At the DFT-r2SCAN level, cubic Cs2LuAgBr6 (space group Fm-3m, cubic) shows a me* of 0.29 m_0.